gaseous OsOCl, name: chlorooxoosmium | ωB97M-V//ωB97X-D3(BJ) (remark: not checked against measurements; spin-contaminated) | adiabatic electron affinity E_ea: 2.28 eV | vertical detachment energy (VDE) of the anion: 2.80 eV
SiCl2 on the Si/Ti-terminated C54 TiSi2(131) surface (a < b < c setting) | rev-vdW-DF2 (remark: this method missed its lab check on binding energies; some starts fell apart, so it may be short-lived) | G_ads (harmonic), 10 Pa, 200 °C: -2.09 eV | G_ads (harmonic), 10 Pa, 300 °C: -1.82 eV | G_ads (harmonic), 10 Pa, 400 °C: -1.56 eV
2×1-reconstructed Si(001), otherwise Br-terminated, reaction SiH3CH3(g) → SiH2CH3* + H* (dissociative adsorption) at the two atoms of one dimer (bare Si and bare Si), surface supercell of 2.36 nm² | HSE06-D3(BJ)//r²SCAN+rVV10 with a ωB97M-V cluster correction (remark: r2SCAN+rVV10 missed its lab check on barriers) | transition-state energy relative to the adsorbed state: 0.41 eV | E_TS relative to separated reactants: -0.45 eV | reverse activation barrier E_a(rev): 2.06 eV
a-SiO2 (4.1 OH/nm²), band of the scissor of CH2 bonded to C and N (mixed with the antisymmetric deformation of CH3 bonded to N; the higher in wavenumber of 2 such; 2 modes per cell) at the reacting site after the step O-H* + Hf(NEtMe)4 → O-Hf(NEtMe)3* + HNEtMe, simulation cell of 1.5 nm² | r²SCAN+rVV10 (remark: not checked against measurements; one small patch, and a learned potential made the glass; the product may have lower forms) | integrated IR absorption intensity per cell, polarised along the surface normal: 0.1 km/mol
gaseous TeF5⁺, cation of: tellurium pentafluoride | ωB97M-V//ωB97X-D3(BJ) | GS spin multiplicity: 1
lutetium ruthenium boride (LuRuB2) (Pnma), r²SCAN geometry, b < a < c setting | HSE06 + Boltzmann transport with a constant mean free path (remark: the same calculation in r2SCAN missed its lab check) | ordinary Hall coefficient R_0 at 295 K in a weak field parallel to a (negative for electron-like carriers): 3.71 ×10⁻¹⁰ m³/C | 295 K ordinary Hall coeff. (low field, B along b, − for electrons, + for holes): 8.32 ×10⁻¹⁰ m³/C | low-field ordinary Hall coefficient R_H at 295 K for B ∥ c: 4.75 ×10⁻¹⁰ m³/C | direction-averaged ordinary low-field Hall coefficient R_H at 295 K (negative for electrons): 5.59 ×10⁻¹⁰ m³/C
amorphous Al2O3 with 7.2 OH per nm², tris(dimethylamino)(methyl)silane adsorbed, 1.11 nm² cell, gas at 10 Pa | transition-state theory on optB88-vdW//r²SCAN+rVV10 (remark: not checked against measurements; one patch of a glass that a learned potential made; the slab has a lower form) | common logarithm of the fraction of sites occupied by the intact molecule at equilibrium at 250 °C, disregarding reactions: -6.4
OsAl (Pm-3m), C trapped at a vacancy of Al, C next to 4 Os and 1 Al | r²SCAN+rVV10 on rescaled r²SCAN geometries (remark: not checked against measurements; the lone vacancy reconstructs, with one Os atom moved from its own site to a site of Al) | interstitial C–vacancy binding energy without zero-point correction (positive = attractive): 0.78 eV | trapping energy of interstitial carbon at the vacancy (positive if trapping is favourable, including r2SCAN zero-point energy): 0.80 eV
ruthenium (P63/mmc), bound vacancy–chlorine pair, Cl coordinated by 9 Ru, vacancy formation energy included, Cl referenced to gas-phase Cl2 | PBEsol on rescaled r²SCAN geometries (remark: not checked against measurements) | dissolution energy neglecting zero-point vibrations: 3.42 eV | dissolution energy with r2SCAN zero-point correction: 3.45 eV
ε-SnCu3 (Pmmn), axes labelled so that a is shorter than b | DFT-r2SCAN (remark: not checked against measurements) | squared Drude plasma frequency (ħω_p)² along a: 59.5 eV² | bb component of the squared intraband plasma frequency, (ħω_p,bb)²: 56.5 eV² | cc component of the squared intraband plasma frequency, (ħω_p,cc)²: 53.4 eV²
H loss from cyclo[CCCH2CHCHCHCHCH]* to the surface, giving cyclo[CCCH2CCHCHCHCH]* + H*, on Al/Ir-terminated IrAl(110) | optB88-vdW//rev-vdW-DF2 (remark: not checked against measurements) | reaction energy relative to isolated adsorbed species, without coadsorbate interactions: 0.80 eV
TaP (I41md) | RPBE on rescaled r²SCAN geometries (remark: not checked against measurements) | ballistic conductance per cross-sectional area of the bulk crystal for [100] transport at room temperature: 0.0504 ×10¹⁵ S/m²
low-density amorphous InGaZnO4 (4.75 g/cm³), O atom (neighbours Ga at 1.91 Å (which has 4 O), Zn at 2.02 Å (4 O), In at 2.18 Å (4 O), In at 2.21 Å (5 O); 3.13 Å from the defect) at an O vacancy holding one H (charge 0; as H on metal; the missing O was bonded to 1 In, 1 Ga and 1 Zn; nearest metals In at 1.7 Å, Zn at 2.2 Å, Zn at 3.2 Å, In at 3.4 Å and Ga at 3.4 Å) | HSE06 on r²SCAN geometries (remark: a learned potential made the glass; this form is never the stable one in HSE06) | s-orbital spin population in the atom's PAW sphere: 0.007 electrons | p-orbital spin population in the atom's PAW sphere: 0.054 electrons
formation of Al(N(CH3)2)3* and F* from Al(N(CH3)2)3F* on the Al3Ta(110) slab terminated by Al atoms | optB88-vdW//rev-vdW-DF2 (remark: this method puts whole depositions too far uphill) | reaction energy relative to isolated adsorbed species, without coadsorbate interactions: -0.04 eV
As dangling bond (backed by one As, one Ga and one In) with O in place of the As near the interface of Al2O3 on As-terminated In0.5Ga0.5As(001), 0.9 Å beneath the top (001) surface of In0.5Ga0.5As, As-terminated, in contact with Al2O3, interface 1 | DFT-HSE06 (remark: one site in one model) | net spin moment, q = -1: 1 μB | O–Ga bond length, the shortest bond of the O atom, in charge state -1: 1.818 Å | intrinsic atomic orbital (IAO) partial charge of O in charge state -1: -0.83 e | maximum Hirshfeld spin moment on a single atom (As), charge state -1: 0.68 μB
SiC (P63mc), Tl on Si's site at the double Shockley stacking fault (6,2) on (0001), 4H polytype, Zhdanov numbers counted towards the Si face, charge -1 | r²SCAN (VASP) (remark: not checked against measurements; uncertain by about 0.01 eV from the potential step across the fault) | segregation energy (on the site nearest the fault plane, negative if bound, from the bulk's hexagonal site, from the side of the polar fault on which the guest's energy is lower): 0.210 eV | segregation energy (on the lowest site near the fault, negative if bound, from the bulk's hexagonal site, from the side of the polar fault on which the guest's energy is lower): 0.076 eV
amorphous Ta2O5 surface with an OH density of 4.7 nm⁻², reaction O-H* + AlMe2(OiPr) → O-AlMe(OiPr)* + CH4 (first ligand exchange), surface supercell of 1.27 nm² | HSE06-D3(BJ)//r²SCAN+rVV10 (remark: not checked against measurements; one patch of a glass that a learned potential made) | pre-reaction adsorption energy, negative when bound: -2.57 eV | energy of the separated products relative to the separated reactants: -3.47 eV | reaction energy ΔE, separated reactants → adsorbed products (before desorption): -3.76 eV | energy of desorption of the gaseous product: 0.29 eV
ScAl7N8 (Cm), Ba on Sc's site, an ordered alloy | DFT-r2SCAN (remark: the spin is unsure) | number of unpaired electrons (q = +2): 3 | number of unpaired electrons (q = +1): 2 | number of unpaired electrons (q = 0): 1 | number of unpaired electrons (q = -1): 0.0 | m_loc(Ba), q = +2, PAW-sphere projection: 0.15 μB | m_loc(Ba), q = +1, PAW-sphere projection: 0.12 μB
W cluster with 3 atoms on Cu(100), no reaction with the surface | r²SCAN+rVV10 (remark: this method missed its lab check) | energy of the heaped or upright form less the flat-lying form: 1.77 eV
the gas-phase dissociative ionization e⁻ + GaO2 → GaO⁺ + O + 2 e⁻ | PBE0-D3(BJ)//ωB97X-D3(BJ) (remark: not checked against measurements) | E_th (thermochemical, 0 K): 12.80 eV
amorphous Al3O3N, one H2O molecule, at one cell's lowest site, centred 2.11 Å from the nearest atom of the undisturbed glass, closest contact H to O 1.58 Å | rev-vdW-DF2 on r²SCAN+rVV10 geometries (remark: not checked against measurements; a learned potential made the glass; for the intact gas, which may also react with the glass) | energy of solution from the gas phase (negative if energetically favourable): 0.01 eV
CH3CH(CH3)O* + NH3* → CH3CH(CH3)OH* + NH2* step on the (100) surface of TiN with mixed N/Ti termination | harmonic transition-state theory on r²SCAN+rVV10//rev-vdW-DF2 (remark: the same calculation in rev-vdW-DF2 missed its lab check on barriers; the saddle has no imaginary mode on a rigid slab; a lower minimum than the products' lies just after the saddle) | log10 of the reverse rate constant in s⁻¹ at 300 °C, per site at unit coverages: 13.1
perovskite-phase SrTiO3 with La occupying 1 of the Sr sites and Al occupying 1 of the Ti sites in 4 formula units, lowest arrangement found, (001) film clamped to the lattice of LaNiO3, space group P2, pseudocubic axes a ≤ b | DFT-PBEsol (remark: not checked against measurements; for one orientation of the dopants) | lattice parameter a: 3.796 Å | b-axis length: 3.796 Å | lattice constant c: 3.928 Å | V per formula unit: 56.58 Å3 | average bond angle at anions shared by neighboring octahedra: 170.2 degrees
a-In-Zn-O (cation ratio In:Zn = 1:5), Zn atom (bonded to 4 O; 3.64 Å from the defect) at interstitial H (charge +1; as a hydroxyl; nearest metals Zn at 2.4 Å, Zn at 2.5 Å, Zn at 2.5 Å, Zn at 2.6 Å and Zn at 2.7 Å) | LAK on r²SCAN geometries (remark: such values missed their lab check; a learned potential made the glass; includes a lasting rearrangement of the glass) | ⁶⁷Zn C_Q: 25.2 MHz
0.5 ML O(3-fold hollow)/Mo(110)-(2×1), C atom (in C4H10AlO; bonded to H, O and 2 C) of reacted AlMe2(OiPr) (split into C4H10AlO (on Mo and O) and CH3 (on Mo)), at a coverage of 0.89/nm² | RPBE ΔSCF on r²SCAN+rVV10 geometries (remark: not checked against measurements; other products may be lower) | core-level C 1s binding-energy shift (relative to C bonded to H, O and 2 C in gaseous AlMe2(OiPr), after adding the adsorbate-free surface's work function): -0.48 eV
LiF-loss channel giving LiF⁻ in gas-phase DEA to (LiF)2 | ωB97M-V//ωB97X-D3(BJ) (remark: not checked against measurements) | E_th (thermochemical, 0 K): 2.35 eV
the gas-phase reaction Fe(acnac)2 → Fe(acnac) + acnac, acnac: 4-methylamino-3-penten-2-onato | PBE0-D3(BJ) (remark: not checked against measurements; a ground state's spin is unsure) | ΔH_diss(298 K) of the bond: 461.6 kJ mol⁻¹ | reaction entropy change at 298 K, 1 bar: 206 J/(mol K)
aluminum nitride (P63mc), wurtzite, (0001)[2-1-10] shear, all other stress components relaxed | RPBE | Cauchy shear stress at 1.4% shear strain: 1.54 GPa | Cauchy shear stress at 3.5% shear strain: 3.83 GPa | Cauchy shear stress at 7% shear strain: 7.47 GPa | Cauchy shear stress at 10.5% shear strain: 10.7 GPa | Cauchy shear stress at 14% shear strain: 13.5 GPa | Cauchy shear stress at 17.5% shear strain: 15.7 GPa
second transition state of NH3-aided water attack on the silicon nitride model cluster Si(NHSiH3)2F-NHSiH3 in aqueous solution (Si–N cleavage pathway), 3 further explicit waters, etchant at 1 mol/L, associative path; at this point: H transfer | B3LYP-D4/C-PCM | distance between the central Si and the leaving N: 1.828 Å | imaginary-mode frequency ν_i (magnitude): 988 cm-1
gas-phase reaction Sc(iPr)3 → Sc(iPr)2 + iPr | ωB97M-V//PBE0-D3(BJ) (remark: not checked against measurements) | ΔH_diss(298 K) of the bond: 270.8 kJ mol⁻¹ | ΔG_r at 298 K and 1 bar: 213 kJ mol⁻¹ | ΔG_r at 500 K and 1 bar: 172 kJ mol⁻¹ | ΔG_r at 700 K and 1 bar: 133 kJ mol⁻¹
bare WC(0001), ending in W, MoCl5 adsorbed on a full inhibitor layer of aniline (bound by aniline → C6H6N* + ½ H2; 3.4 per nm²), less one molecule per cell,, supercell area 0.88 nm², p_gas = 10 Pa | transition-state theory on optB88-vdW//r²SCAN+rVV10 (remark: not checked against measurements; with estimated vibrations) | common logarithm of the fraction of sites occupied by the intact molecule at equilibrium at 400 °C, disregarding reactions: 0.0
an interstitial N2 molecule in amorphous In-Zn oxide (In:Zn = 2:1), at a site beside a void where it rests at charge 0 as an N2 molecule, with N bonded to no metal, and N bonded to no metal, Fermi level at the conduction band minimum, against N2 gas | HISS (remark: a learned potential made the glass; not checked against measurements; without dispersion; one site in one model) | ΔE_f (charge 0): 1.12 eV